Relaxed structures from a DFT study of Ge on Mo's site at the ⟨100⟩ edge dislocation in Mo (Im-3m)

They can include metastable forms and reference structures, such as a clean host or a free molecule. Learned potentials proposed many of the starting structures, and made any amorphous part.

The defect in the dipole's cell (GeMo587), relaxed in PBEsol with the first 380 atoms held:
588
Lattice="33.1361 0 0 0.0801 30.9729 2.2131 0 0 8.8525" pbc="T T T"
Mo 2.434 0.115 2.214
Mo 15.677 0.063 2.215
Mo 5.752 0.269 2.214
Mo 12.323 0.321 2.215
Mo 9.05 0.395 2.215
Mo 23.997 1.814 2.214
Mo 20.755 1.873 2.214
Mo 27.247 1.895 2.215
Mo 30.522 2.029 2.214
Mo 17.471 2.063 2.214
Mo 0.67 2.172 2.214
Mo 3.99 2.324 2.214
Mo 14.122 2.3 2.215
Mo 7.349 2.524 2.214
Mo 10.694 2.629 2.215
Mo 22.416 4.029 2.215
Mo 25.617 4.036 2.215
Mo 19.206 4.133 2.215
Mo 28.83 4.128 2.214
Mo 15.973 4.303 2.215
Mo 32.056 4.253 2.214
Mo 2.166 4.386 2.214
Mo 5.458 4.538 2.214
Mo 12.685 4.525 2.216
Mo 8.857 4.796 2.215
Mo 24.039 6.228 2.215
Mo 20.884 6.273 2.215
Mo 27.196 6.273 2.215
Mo 17.724 6.394 2.215
Mo 30.359 6.372 2.214
Mo 0.39 6.494 2.215
Mo 3.573 6.622 2.215
Mo 11.289 6.626 2.218
Mo 14.548 6.554 2.215
Mo 6.757 6.777 2.215
Mo 19.416 8.543 2.215
Mo 22.511 8.459 2.215
Mo 25.614 8.457 2.215
Mo 28.721 8.528 2.214
Mo 31.82 8.642 2.214
Mo 16.344 8.687 2.215
Mo 1.76 8.773 2.214
Mo 13.34 8.846 2.216
Mo 4.787 8.926 2.214
Mo 7.712 9.121 2.216
Mo 10.466 9.086 2.216
Mo 21.018 10.728 2.215
Mo 24.078 10.677 2.214
Mo 27.144 10.715 2.214
Mo 30.202 10.817 2.214
Mo 17.98 10.856 2.215
Mo 0.104 10.951 2.214
Mo 14.979 11.032 2.215
Mo 3.113 11.105 2.214
Mo 12.019 11.245 2.215
Mo 6.087 11.284 2.215
Mo 9.059 11.44 2.216
Mo 31.664 13.139 2.214
Mo 1.531 13.295 2.214
Mo 13.554 13.409 2.215
Mo 4.524 13.46 2.214
Mo 7.526 13.598 2.215
Mo 10.556 13.59 2.215
Mo 33.128 15.487 2.214
Mo 2.993 15.645 2.214
Mo 6.005 15.781 2.215
Mo 9.036 15.83 2.215
Mo 12.066 15.757 2.214
Mo 1.456 17.835 2.215
Mo 4.477 17.969 2.215
Mo 10.555 18.044 2.214
Mo 7.514 18.054 2.215
Mo 2.918 20.157 2.215
Mo 5.977 20.26 2.215
Mo 9.043 20.297 2.214
Mo 1.3 22.333 2.214
Mo 4.4 22.446 2.214
Mo 7.506 22.517 2.214
Mo 10.61 22.515 2.213
Mo 2.761 24.602 2.214
Mo 5.925 24.702 2.214
Mo 9.081 24.747 2.214
Mo 1.064 26.721 2.214
Mo 4.29 26.847 2.214
Mo 7.504 26.938 2.214
Mo 10.705 26.945 2.214
Mo 32.45 28.802 2.214
Mo 2.599 28.945 2.214
Mo 5.874 29.08 2.214
Mo 12.366 29.101 2.214
Mo 9.124 29.161 2.214
Mo 30.687 30.859 2.214
Mo 0.778 0.038 4.427
Mo 4.091 0.192 4.427
Mo 13.983 0.196 4.428
Mo 7.407 0.346 4.428
Mo 10.68 0.395 4.428
Mo 22.375 1.824 4.427
Mo 25.617 1.842 4.427
Mo 19.115 1.961 4.427
Mo 28.881 1.958 4.428
Mo 32.161 2.1 4.427
Mo 2.322 2.247 4.427
Mo 15.801 2.174 4.428
Mo 5.661 2.414 4.427
Mo 12.339 2.514 4.428
Mo 9 2.595 4.428
Mo 24.013 4.018 4.428
Mo 20.811 4.069 4.428
Mo 27.222 4.077 4.428
Mo 17.583 4.215 4.428
Mo 30.44 4.188 4.428
Mo 0.538 4.319 4.428
Mo 14.342 4.405 4.428
Mo 3.791 4.456 4.427
Mo 7.144 4.661 4.428
Mo 10.455 4.899 4.429
Mo 22.459 6.238 4.428
Mo 25.615 6.241 4.428
Mo 19.301 6.326 4.428
Mo 28.774 6.317 4.427
Mo 31.938 6.432 4.428
Mo 16.128 6.475 4.428
Mo 1.97 6.557 4.427
Mo 12.932 6.615 4.43
Mo 5.148 6.69 4.428
Mo 8.415 6.878 4.427
Mo 24.06 8.447 4.428
Mo 20.96 8.493 4.428
Mo 27.167 8.486 4.428
Mo 17.872 8.609 4.428
Mo 30.271 8.582 4.427
Mo 0.225 8.705 4.427
Mo 3.281 8.844 4.428
Mo 14.824 8.769 4.429
Mo 11.86 8.926 4.429
Mo 6.259 9.002 4.428
Mo 9.098 9.301 4.43
Mo 22.546 10.692 4.428
Mo 25.611 10.685 4.427
Mo 19.496 10.786 4.428
Mo 28.675 10.76 4.427
Mo 16.474 10.94 4.428
Mo 31.725 10.88 4.427
Mo 1.613 11.026 4.427
Mo 13.495 11.123 4.428
Mo 4.602 11.191 4.428
Mo 7.555 11.398 4.428
Mo 10.557 11.389 4.429
Mo 30.156 13.068 4.427
Mo 0.031 13.216 4.427
Mo 15.046 13.31 4.428
Mo 3.028 13.378 4.427
Mo 6.022 13.54 4.428
Mo 12.062 13.508 4.428
Mo 9.043 13.622 4.428
Mo 31.628 15.407 4.428
Mo 1.492 15.567 4.427
Mo 4.498 15.715 4.428
Mo 13.567 15.676 4.427
Mo 7.518 15.821 4.428
Mo 10.553 15.811 4.428
Mo 33.089 17.759 4.428
Mo 2.965 17.906 4.428
Mo 5.994 18.022 4.428
Mo 12.071 18.002 4.427
Mo 9.035 18.062 4.428
Mo 1.396 20.094 4.428
Mo 4.446 20.214 4.428
Mo 7.51 20.289 4.427
Mo 10.575 20.283 4.427
Mo 2.85 22.392 4.428
Mo 5.954 22.488 4.427
Mo 9.06 22.527 4.427
Mo 1.182 24.542 4.427
Mo 4.346 24.657 4.427
Mo 7.506 24.734 4.427
Mo 10.661 24.736 4.427
Mo 32.583 26.655 4.427
Mo 2.68 26.786 4.427
Mo 5.898 26.898 4.427
Mo 12.31 26.905 4.427
Mo 9.107 26.956 4.427
Mo 0.96 28.874 4.427
Mo 4.24 29.016 4.427
Mo 14.005 29.014 4.428
Mo 7.503 29.132 4.427
Mo 10.745 29.151 4.428
Mo 29.029 30.782 4.428
Mo 32.342 30.936 4.427
Mo 2.434 0.115 6.641
Mo 15.677 0.063 6.641
Mo 5.753 0.269 6.64
Mo 12.323 0.321 6.641
Mo 9.05 0.395 6.641
Mo 23.997 1.814 6.641
Mo 20.755 1.873 6.64
Mo 27.247 1.895 6.641
Mo 30.522 2.029 6.641
Mo 17.471 2.063 6.641
Mo 0.67 2.172 6.641
Mo 3.99 2.324 6.64
Mo 14.122 2.3 6.641
Mo 7.349 2.524 6.641
Mo 10.694 2.629 6.641
Mo 22.416 4.029 6.641
Mo 25.617 4.036 6.641
Mo 19.206 4.133 6.641
Mo 28.83 4.128 6.641
Mo 15.973 4.303 6.641
Mo 32.056 4.253 6.641
Mo 2.166 4.386 6.641
Mo 5.458 4.538 6.64
Mo 12.685 4.525 6.642
Mo 8.857 4.797 6.641
Mo 24.039 6.228 6.641
Mo 20.884 6.273 6.641
Mo 27.196 6.273 6.641
Mo 17.724 6.394 6.641
Mo 30.359 6.372 6.64
Mo 0.39 6.494 6.641
Mo 3.573 6.622 6.641
Mo 11.289 6.626 6.643
Mo 14.548 6.554 6.642
Mo 6.757 6.777 6.641
Mo 19.416 8.543 6.641
Mo 22.511 8.459 6.641
Mo 25.614 8.457 6.641
Mo 28.721 8.528 6.641
Mo 31.82 8.642 6.64
Mo 16.344 8.687 6.642
Mo 1.76 8.773 6.64
Mo 13.34 8.846 6.643
Mo 4.787 8.926 6.641
Mo 7.712 9.121 6.642
Mo 10.466 9.086 6.643
Mo 21.018 10.728 6.641
Mo 24.078 10.677 6.641
Mo 27.144 10.715 6.64
Mo 30.202 10.817 6.64
Mo 17.98 10.856 6.641
Mo 0.104 10.951 6.64
Mo 14.979 11.032 6.641
Mo 3.113 11.105 6.64
Mo 12.019 11.245 6.641
Mo 6.087 11.284 6.641
Mo 9.059 11.44 6.642
Mo 31.664 13.139 6.64
Mo 1.531 13.295 6.64
Mo 13.554 13.409 6.641
Mo 4.524 13.46 6.64
Mo 7.526 13.598 6.641
Mo 10.556 13.59 6.641
Mo 33.128 15.487 6.64
Mo 2.993 15.645 6.641
Mo 6.005 15.781 6.641
Mo 9.036 15.83 6.641
Mo 12.066 15.757 6.641
Mo 1.456 17.835 6.641
Mo 4.477 17.969 6.641
Mo 10.555 18.044 6.64
Mo 7.514 18.054 6.641
Mo 2.918 20.157 6.641
Mo 5.977 20.26 6.641
Mo 9.043 20.297 6.64
Mo 1.3 22.333 6.641
Mo 4.4 22.446 6.641
Mo 7.506 22.517 6.64
Mo 10.61 22.515 6.64
Mo 2.761 24.602 6.641
Mo 5.925 24.702 6.64
Mo 9.081 24.747 6.64
Mo 1.064 26.721 6.64
Mo 4.29 26.847 6.64
Mo 7.504 26.938 6.64
Mo 10.705 26.945 6.64
Mo 32.45 28.802 6.641
Mo 2.599 28.945 6.64
Mo 5.874 29.08 6.64
Mo 12.366 29.101 6.641
Mo 9.124 29.161 6.64
Mo 30.687 30.859 6.641
Mo 0.778 0.038 8.854
Mo 4.091 0.192 8.854
Mo 13.983 0.196 8.854
Mo 7.407 0.346 8.854
Mo 10.68 0.395 8.855
Mo 22.375 1.824 8.854
Mo 25.617 1.842 8.854
Mo 19.115 1.961 8.854
Mo 28.881 1.958 8.855
Mo 32.161 2.1 8.854
Mo 2.322 2.247 8.854
Mo 15.801 2.174 8.855
Mo 5.661 2.414 8.854
Mo 12.339 2.514 8.855
Mo 9 2.595 8.855
Mo 24.013 4.018 8.855
Mo 20.811 4.069 8.854
Mo 27.222 4.077 8.854
Mo 17.583 4.215 8.854
Mo 30.44 4.188 8.854
Mo 0.538 4.319 8.854
Mo 14.341 4.405 8.855
Mo 3.791 4.456 8.854
Mo 7.144 4.661 8.855
Mo 10.456 4.897 8.856
Mo 22.459 6.238 8.855
Mo 25.615 6.241 8.855
Mo 19.301 6.326 8.855
Mo 28.774 6.317 8.854
Mo 31.938 6.432 8.855
Mo 16.128 6.475 8.855
Mo 1.97 6.557 8.854
Mo 12.932 6.615 8.857
Mo 5.148 6.69 8.855
Mo 8.415 6.878 8.854
Mo 24.06 8.447 8.855
Mo 20.96 8.493 8.855
Mo 27.167 8.486 8.854
Mo 17.872 8.609 8.855
Mo 30.271 8.582 8.854
Mo 0.225 8.705 8.854
Mo 3.281 8.844 8.854
Mo 14.824 8.769 8.856
Mo 11.86 8.926 8.856
Mo 6.259 9.002 8.855
Mo 9.098 9.301 8.856
Mo 22.546 10.692 8.854
Mo 25.611 10.685 8.854
Mo 19.496 10.786 8.855
Mo 28.675 10.76 8.854
Mo 16.474 10.94 8.855
Mo 31.725 10.88 8.854
Mo 1.613 11.026 8.854
Mo 13.495 11.123 8.855
Mo 4.602 11.192 8.854
Mo 7.555 11.398 8.854
Mo 10.557 11.389 8.855
Mo 30.156 13.068 8.854
Mo 0.031 13.216 8.854
Mo 15.046 13.31 8.855
Mo 3.028 13.378 8.854
Mo 6.022 13.54 8.855
Mo 12.062 13.508 8.855
Mo 9.043 13.622 8.855
Mo 31.628 15.407 8.854
Mo 1.492 15.567 8.854
Mo 4.498 15.715 8.855
Mo 13.567 15.676 8.854
Mo 7.518 15.821 8.855
Mo 10.553 15.811 8.854
Mo 33.089 17.759 8.855
Mo 2.965 17.906 8.854
Mo 5.994 18.022 8.855
Mo 12.071 18.002 8.854
Mo 9.035 18.062 8.854
Mo 1.396 20.094 8.855
Mo 4.446 20.214 8.854
Mo 7.51 20.289 8.854
Mo 10.575 20.283 8.854
Mo 2.85 22.392 8.854
Mo 5.954 22.488 8.854
Mo 9.06 22.527 8.854
Mo 1.182 24.542 8.854
Mo 4.346 24.657 8.854
Mo 7.506 24.734 8.854
Mo 10.661 24.736 8.853
Mo 32.583 26.655 8.854
Mo 2.68 26.786 8.854
Mo 5.898 26.898 8.854
Mo 12.31 26.905 8.854
Mo 9.107 26.956 8.854
Mo 0.96 28.874 8.854
Mo 4.24 29.016 8.854
Mo 14.005 29.014 8.854
Mo 7.503 29.132 8.854
Mo 10.745 29.151 8.854
Mo 29.029 30.782 8.854
Mo 32.342 30.936 8.854
Mo 22.567 12.929 2.214
Mo 25.609 12.923 2.214
Mo 19.54 13.034 2.215
Mo 28.643 13.009 2.214
Mo 16.539 13.211 2.215
Mo 24.089 15.141 2.214
Mo 21.054 15.208 2.214
Mo 27.117 15.199 2.214
Mo 30.128 15.334 2.214
Mo 18.05 15.38 2.214
Mo 15.062 15.582 2.214
Mo 22.565 17.362 2.214
Mo 25.587 17.388 2.214
Mo 19.564 17.547 2.213
Mo 28.587 17.525 2.215
Mo 31.584 17.682 2.215
Mo 16.584 17.762 2.214
Mo 13.582 17.937 2.214
Mo 24.042 19.532 2.213
Mo 21.099 19.678 2.213
Mo 27.003 19.723 2.214
Mo 18.15 19.939 2.213
Mo 29.989 19.876 2.215
Mo 33.01 20.023 2.215
Mo 15.147 20.12 2.213
Mo 12.105 20.247 2.213
Ge 22.609 21.865 2.213
Mo 25.29 21.9 2.213
Mo 19.864 22.123 2.211
Mo 28.29 22.053 2.215
Mo 31.348 22.2 2.214
Mo 16.812 22.284 2.212
Mo 13.715 22.431 2.214
Mo 26.364 24.207 2.214
Mo 29.546 24.35 2.214
Mo 18.593 24.416 2.213
Mo 21.894 24.387 2.211
Mo 32.728 24.478 2.214
Mo 15.409 24.577 2.213
Mo 12.24 24.701 2.214
Mo 24.307 26.173 2.214
Mo 20.457 26.429 2.213
Mo 27.676 26.441 2.215
Mo 30.957 26.585 2.214
Mo 17.161 26.666 2.214
Mo 13.92 26.838 2.214
Mo 22.435 28.344 2.214
Mo 25.78 28.461 2.214
Mo 18.992 28.671 2.214
Mo 29.137 28.652 2.215
Mo 15.65 28.909 2.214
Mo 20.798 30.65 2.214
Mo 24.071 30.58 2.214
Mo 27.37 30.708 2.215
Mo 17.448 30.908 2.214
Mo 24.089 12.912 4.427
Mo 21.051 12.969 4.428
Mo 27.128 12.955 4.428
Mo 18.036 13.114 4.429
Mo 22.57 15.159 4.428
Mo 25.605 15.161 4.424
Mo 19.551 15.29 4.425
Mo 28.623 15.265 4.427
Mo 16.558 15.486 4.427
Mo 24.081 17.349 4.429
Mo 21.057 17.446 4.429
Mo 27.092 17.451 4.424
Mo 30.087 17.603 4.428
Mo 18.075 17.659 4.425
Mo 15.085 17.856 4.426
Mo 22.559 19.554 4.433
Mo 25.541 19.608 4.433
Mo 19.621 19.834 4.433
Mo 28.502 19.794 4.425
Mo 16.649 20.036 4.423
Mo 31.5 19.95 4.427
Mo 13.626 20.19 4.427
Mo 23.958 21.731 4.407
Mo 21.255 21.996 4.438
Mo 26.821 21.985 4.415
Mo 29.825 22.131 4.423
Mo 18.309 22.204 4.415
Mo 32.891 22.267 4.427
Mo 15.255 22.365 4.422
Mo 12.163 22.482 4.426
Mo 20.209 24.349 4.432
Mo 27.979 24.283 4.427
Mo 31.152 24.414 4.429
Mo 17.004 24.496 4.424
Mo 13.825 24.648 4.427
Mo 22.673 26.072 4.415
Mo 26.003 26.329 4.43
Mo 29.335 26.517 4.427
Mo 18.791 26.56 4.428
Mo 15.544 26.756 4.427
Mo 24.125 28.379 4.424
Mo 20.783 28.451 4.421
Mo 27.469 28.567 4.428
Mo 30.803 28.728 4.427
Mo 17.323 28.797 4.429
Mo 22.44 30.578 4.427
Mo 25.715 30.631 4.428
Mo 19.137 30.777 4.428
Mo 24.752 24.127 4.461
Mo 22.568 12.927 6.641
Mo 25.609 12.924 6.64
Mo 19.54 13.035 6.641
Mo 28.645 13.007 6.64
Mo 16.538 13.21 6.641
Mo 24.087 15.144 6.64
Mo 21.057 15.211 6.64
Mo 27.115 15.204 6.64
Mo 30.126 15.334 6.641
Mo 18.054 15.385 6.64
Mo 15.066 15.582 6.64
Mo 22.567 17.391 6.64
Mo 25.591 17.39 6.64
Mo 28.591 17.524 6.641
Mo 19.562 17.553 6.64
Mo 31.586 17.683 6.641
Mo 16.58 17.763 6.639
Mo 13.58 17.936 6.64
Mo 24.06 19.55 6.64
Mo 21.087 19.703 6.639
Mo 27.022 19.707 6.641
Mo 18.138 19.942 6.639
Mo 29.997 19.875 6.641
Mo 33.013 20.023 6.642
Mo 15.141 20.119 6.639
Mo 12.103 20.247 6.64
Mo 22.63 21.824 6.638
Mo 25.388 21.858 6.641
Mo 19.768 22.123 6.638
Mo 28.317 22.051 6.641
Mo 31.351 22.199 6.641
Mo 16.782 22.286 6.638
Mo 13.711 22.432 6.64
Mo 26.37 24.2 6.64
Mo 21.846 24.323 6.637
Mo 29.547 24.348 6.641
Mo 18.586 24.417 6.639
Mo 32.729 24.478 6.64
Mo 15.405 24.578 6.639
Mo 12.24 24.701 6.64
Mo 24.254 26.193 6.641
Mo 20.466 26.436 6.639
Mo 27.676 26.441 6.641
Mo 30.959 26.586 6.641
Mo 17.156 26.667 6.64
Mo 13.919 26.84 6.64
Mo 22.429 28.348 6.64
Mo 25.774 28.457 6.641
Mo 19.007 28.666 6.64
Mo 29.138 28.652 6.641
Mo 15.654 28.908 6.641
Mo 20.799 30.649 6.64
Mo 24.071 30.58 6.64
Mo 27.37 30.707 6.641
Mo 17.446 30.909 6.64
Mo 21.057 17.445 8.85
Mo 22.559 19.554 8.846
Mo 25.541 19.607 8.848
Mo 19.621 19.834 8.845
Mo 21.256 21.996 8.837
Mo 24.753 24.126 8.823
Mo 20.209 24.349 8.843
Mo 24.089 12.912 8.853
Mo 21.051 12.969 8.853
Mo 27.128 12.956 8.852
Mo 18.035 13.114 8.853
Mo 22.57 15.159 8.852
Mo 25.605 15.161 8.856
Mo 19.552 15.29 8.856
Mo 28.623 15.265 8.854
Mo 16.558 15.486 8.853
Mo 24.08 17.349 8.851
Mo 27.091 17.451 8.856
Mo 30.087 17.603 8.854
Mo 18.075 17.659 8.855
Mo 15.085 17.856 8.854
Mo 28.502 19.793 8.857
Mo 16.649 20.036 8.856
Mo 31.5 19.95 8.855
Mo 13.626 20.19 8.853
Mo 23.957 21.733 8.872
Mo 26.82 21.985 8.866
Mo 29.825 22.131 8.858
Mo 18.309 22.205 8.861
Mo 32.891 22.267 8.855
Mo 15.256 22.365 8.857
Mo 12.163 22.482 8.854
Mo 27.979 24.283 8.854
Mo 31.152 24.414 8.853
Mo 17.003 24.496 8.855
Mo 13.825 24.648 8.852
Mo 22.674 26.072 8.864
Mo 26.003 26.329 8.851
Mo 29.335 26.517 8.855
Mo 18.79 26.56 8.851
Mo 15.544 26.756 8.854
Mo 24.126 28.379 8.856
Mo 20.783 28.451 8.859
Mo 27.469 28.567 8.854
Mo 30.803 28.728 8.855
Mo 17.323 28.797 8.851
Mo 22.44 30.578 8.853
Mo 25.715 30.631 8.853
Mo 19.138 30.777 8.852
